{"compound": "monoclinic zirconium oxide", "system": "Cl_{O}–F_{O} pair, charge -1, spin 1/2, on the O site with 3 Zr at a mean 2.09 Å and the O site with 3 Zr at a mean 2.09 Å, about C1 symmetry, nucleus: Zr with 5 O at 2.11 to 2.27 Å, 1 F at 2.35 Å and 1 Cl at 2.41 Å, 4.52 Å from the atom with the most spin", "method": "HSE", "remark": "hardly checked against measurements for such a metal; this charge is never the stable one; much of the isotropic part may be the PAW potential's error; the isotropic part is numerically unsure by about 3 MHz; the orbital term is left out, and may be large; the isotropic part lacks core polarization", "a_iso(⁹¹Zr) [MHz]": -7.07}